glassy GeSe, reaction Ge-Ge + CH3OH → Ge-OCH3 + H-Ge of one molecule with one Ge-Ge bond, typical 2.47 Å Ge–Ge bond, attacked Ge bonded to 2 Se and 2 Ge, leaving Ge to 2 Se and 2 Ge at angles 91°, 102°, 151° to the bond, molecule adjacent but unreacted
functional: r2SCAN+rVV10
remark: a learned potential made the glass
attacked-Ge Bader charge: 0.53 e
net Bader charge on the departing Ge: 0.52 e
Bader charge on the O atom of the molecule: -1.22 e
Bader effective charge of the H atom that undergoes transfer: 0.61 e

glassy GeO2, reaction Ge-O + NH3 → Ge-NH2 + H-O of one molecule with one Ge-O bond, transition state for one 1.77 Å Ge–O bond chosen for a low TS energy, attacked Ge bonded to 4 O, leaving O bonded to 2 Ge with a bond angle of 114°
functional: r2SCAN+rVV10
remark: a learned potential made the glass
attacked-Ge Bader charge: 2.44 e
net Bader charge on the departing O: -1.20 e
Bader charge on the N atom of the molecule: -1.35 e
Bader effective charge of the H atom that undergoes transfer: 0.56 e

glassy GeSe2, reaction Ge-Se + NH3 → Ge-NH2 + H-Se of one molecule with one Ge-Se bond, at one 2.4 Å bond picked for a low product, with the attacked Ge bonded to 4 Se, and the leaving Se to 1 Se and 1 Ge at an angle of 108° to the bond, before the molecule comes
functional: r2SCAN+rVV10
remark: a learned potential made the glass
attacked-Ge Bader charge: 0.94 e
net Bader charge on the departing Se: -0.17 e